[DFT-HSE06] Pt2NiZn(100) surface (I4/mmm, #139), film thickness 7.8 Å (remark: doubtful: it includes the strain energy of another functional's geometry): surface energy = 1.85 J m⁻²
[vdW-DF3-opt1] Pt3Au(110) surface (P4/mmm, #123), film thickness 5.9 Å (remark: doubtful: it includes the strain energy of another functional's geometry): surface energy = 2.05 J m⁻²
[DFT-PBEsol] CrRh2Te4(001) surface (C2/m, #12), film thickness 17.8 Å: surface energy = 1.12 J m⁻²
[DFT-HSE06] TiHf2NbC4(11-20) surface (R3m, #160), film thickness 8.0 Å (remark: doubtful: it includes the strain energy of another functional's geometry): surface energy = 3.71 J m⁻²
[PET-MAD-S 1.6 (machine-learned potential)] WRuB4(11-20) surface (P-6m2, #187), film thickness 7.3 Å: surface energy = 3.48 J m⁻²
[DFT-r2SCAN] FePt4 (I4/m), (100) surface, 6.1 Å film: surface energy = 2.26 J m⁻²
[DFT-HSE06] NaMnCl3 (R-3), (0001) surface, 12.3 Å film: surface energy = 0.10 J m⁻²
[r2SCAN+D3(BJ)] Zr4AuIn3 (P4/mmm), (110) surface, 8.8 Å film: surface energy = 1.66 J m⁻²
[HSE12s] Ba4GaO(110) surface (Pmn2_1, #31), film thickness 12.4 Å (remark: doubtful: it includes the strain energy of another functional's geometry): surface energy = 0.41 J m⁻²
[SevenNet-l3i5 (machine-learned potential)] Zr4ZnGaC2 (P-6m2), (11-20) surface, 6.6 Å film: surface energy = 1.43 J m⁻²
[DFT-r2SCAN] NbVMo2B4(010) surface (Amm2, #38), film thickness 7.9 Å: surface energy = 4.10 J m⁻²
[r2SCAN+D3(BJ)] spodumene (LiAlSi2O6), (001) facet, film thickness 7.4 Å: surface energy = 1.84 J m⁻²
[DFT-HSE06] Y2CrMoCSi2 (Cm), (010) surface, 7.4 Å film (remark: doubtful: it includes the strain energy of another functional's geometry): surface energy = 2.18 J m⁻²
[DFT-PBEsol] CsInVCl6(11-20) surface (P312, #149), film thickness 9.8 Å (remark: not the ground state; doubtful: the cells may differ in a second way, such as a distortion that only some of them made, so their differences needn't come from the stated change): surface energy = 0.24 J m⁻²
[DFT-r2SCAN] Ti3TaRu4 (P4/mmm), (110) surface, 10.9 Å film: surface energy = 2.62 J m⁻²
[HISS] NbRhCuIn(110) surface (F-43m, #216), film thickness 6.7 Å (remark: doubtful: it includes the strain energy of another functional's geometry): surface energy = 1.96 J m⁻²
[DFT-HSE06] TaPdZn2(110) surface (P4/mmm, #123), film thickness 10.1 Å (remark: doubtful: it includes the strain energy of another functional's geometry): surface energy = 1.83 J m⁻²
[DFT-HSE06] Pt3Sn4(001) surface (C2/m, #12), film thickness 10.8 Å (remark: doubtful: it includes the strain energy of another functional's geometry): surface energy = 0.90 J m⁻²
[DFT-PBEsol] ScHf2Zr4(11-20) surface (R-3m, #166), film thickness 4.8 Å: surface energy = 1.75 J m⁻²
[HISS] YZn2Ge2 (Cmcm), (001) surface, 6.0 Å film (remark: doubtful: it includes the strain energy of another functional's geometry): surface energy = 1.22 J m⁻²
[DFT-PBEsol] V4W3Mn(110) surface (P4/mmm, #123), film thickness 10.6 Å: surface energy = 3.19 J m⁻²
[r2SCAN+SOC] Rb2CdSnTe4(100) surface (I-42m, #121), film thickness 8.8 Å (remark: doubtful: it includes the strain energy of another functional's geometry): surface energy = 0.19 J m⁻²
[r2SCAN+D3(BJ)] Y2SiSe(10-10) surface (R-3m, #166), film thickness 7.0 Å: surface energy = 1.75 J m⁻²
[r2SCAN+SOC] ceria (ceric oxide) (Fm-3m, #225), (111) facet, film thickness 9.3 Å: surface energy = 0.86 J m⁻²; vs experiment: CeO2 (Fm-3m): mean surface energy 1.16 J/m² (surface enthalpy, anhydrous surface, averaged over facets, calorimetry on nanoparticles)
[PET-OMAD-S (machine-learned potential)] Au8ZnAl2 (P-1), (001) surface, 19.8 Å film: surface energy = 0.95 J m⁻²
[r2SCAN+SOC] BaPd2Ga (R-3m), (11-20) surface, 8.8 Å film: surface energy = 0.87 J m⁻²
[DFT-HSE06] BaMgAu(101) surface (P4/nmm, #129), film thickness 4.0 Å (remark: doubtful: it includes the strain energy of another functional's geometry): surface energy = 0.59 J m⁻²
[MS0] TiRuSi(100) surface (Pnma, #62), film thickness 6.0 Å (remark: doubtful: it includes the strain energy of another functional's geometry): surface energy = 2.80 J m⁻²
[DFT-r2SCAN] SrAgBi (P63mc), (11-20) surface, 7.3 Å film (remark: doubtful: it includes the strain energy of another functional's geometry): surface energy = 0.66 J m⁻²
[r2SCAN+D3(BJ)] Hg3Zn2Te5 (C2), (100) surface, 15.0 Å film: surface energy = 0.55 J m⁻²
[HSE03] HfCu2 (P6/mmm), (11-20) surface, 8.4 Å film (remark: doubtful: it includes the strain energy of another functional's geometry): surface energy = 1.95 J m⁻²
[MACE-MPA-0 (machine-learned potential)] TiFeCoSn(110) surface (F-43m, #216), film thickness 4.2 Å: surface energy = 1.63 J m⁻²